ordered YPt2Ga0.5Al1.5 (P-4m2) by r2SCAN => volume-normalised absorption cross-section of a small spherical particle in water over 400–700 nm 24 μm²/μm³, volume-normalised absorption cross-section of a small spherical particle in water over 700–1350 nm 5.1 μm²/μm³
Y2Rh4AlGe3 (P-4m2) by r2SCAN => volume-normalised absorption cross-section of a small spherical particle in water over 400–700 nm 20 μm²/μm³, volume-normalised absorption cross-section of a small spherical particle in water over 700–1350 nm 6.2 μm²/μm³